First-principles data

LaTh3As4 [Cmmm] was studied in r2SCAN+rVV10, where its spectral width of the indefinite-permittivity range equals 0.00 eV and its mean ε2 over 800–2500 nm (interband only, no Drude term) equals 1.7.
Within r2SCAN shifted to the HSE06 gap, Ba2Al2O5 [Imma] is found to have a zero-frequency electronic refractive index of 1.88, a high-frequency relative permittivity of 3.54, a refractive index at 589 nm of 1.91, a long-wavelength birefringence of 0.027, a birefringence Δn at 589 nm of 0.030 and a V-number of 42.
Within r²SCAN, PmDyO2Se [P21/m] is found to have a conduction-band effective mass of 0.71 mₑ.
Within r²SCAN, V3Mo3Sn2 [R32] is found to have a density of states at the Fermi level with spin-orbit coupling of 0.46 per eV per atom.
Within r²SCAN, Yb2O2Se [P-3m1] is found to have a C11 of 187 GPa, a C12 of 92.9 GPa, a C13 of 64.9 GPa, a C33 of 158 GPa, a C44 of 68.1 GPa and a C14 of -4.0 GPa.
CaCoSi2 [Cmcm] was studied in r²SCAN, where its optical absorption per unit volume of a small spherical particle in water between 400 and 700 nm equals 18 μm²/μm³ and its optical absorption per unit volume of a small spherical particle in water between 700 and 1350 nm equals 6.7 μm²/μm³.
Within r²SCAN, ScRh6Sn4 [P-6m2] is found to have an optical absorption per unit volume of a small spherical particle in water between 400 and 700 nm of 17 μm²/μm³ and an optical absorption per unit volume of a small spherical particle in water between 700 and 1350 nm of 4.8 μm²/μm³.
Within r²SCAN, VIr3Al2 [P4/mmm] is found to have a magnetization M of 0.00 μ_B/atom.
Within r²SCAN, Ba4GeN4 [P-1] is found to have a nearest-neighbour Ge–N distance of 1.91 Å and a nearest-neighbour Ba–N distance of 2.58 Å.
VAsO2Cl [P21/m] was studied in r2SCAN+U shifted to the HSE06 gap, where its direct absorption onset at α = 1 μm⁻¹ equals 4.08 eV, its calculated absorption onset relative to the band gap equals 0.30 eV, its direct absorption onset at α = 10 μm⁻¹ equals 5.33 eV, its optical absorption coefficient for vertical transitions at a wavelength of 589 nm equals 0.00 per μm and its photovoltaic efficiency limit of a 0.5 μm film from direct optical transitions equals 0.0 %.
Ti3Fe2Pd2As4 [Pm] was studied in r²SCAN, where its E_form equals -0.66 eV per atom.
SrCaCu2 [R3m] was studied in r2SCAN+rVV10, where its wavelength of the dip in reflectivity equals 410 nm and its reflectance at the local minimum of the reflection spectrum equals 37 %.
Within r²SCAN, YIrGa2 [Cmcm] is found to have an avg. Bader vol. (Y) of 15.0 Å3, an avg. Bader vol. (Ir) of 24.6 Å3 and an avg. Bader vol. (Ga) of 16.7 Å3.
NaEuAg2In4 [Amm2] was studied in r²SCAN, where its nearest-neighbour Ag–In distance equals 2.84 Å, its nearest-neighbour Na–Ag distance equals 3.06 Å and its nearest-neighbour Eu–Ag distance equals 3.12 Å.
Within r²SCAN, Sc4NiPd [F-43m] is found to have an E_form of -0.50 eV per atom.
Pa2Co6C [Fm-3m] was studied in r²SCAN, where its calculated band gap equals 0.00 eV.